First-principles data

With GGA-PBEsol, we obtain for trigonal AlScAs2 in P3m1 a theoretical smallest direct gap of 1.595 eV.